Calculated properties

Formula  System  Method  Remark  Minimum bond distance r_min(Hf–O) [Å]  Largest bonded Hf–O distance [Å]  r(Hf_surf–Br_ads) [Å]
pristine monoclinic HfO₂(1̄11)  surface Hf atom (bonded to 6 O, and to Br of the adsorbate; 1.3 Å below the adsorbate-free surface's top heavy atom; one of 4 alike) beside reacted SiBr4 (split into Br3Si (on Hf and O) and Br (on Hf)), coverage 0.76 × 10¹⁴ cm⁻²  r²SCAN+rVV10  other products may be lower  2.08  2.22  2.69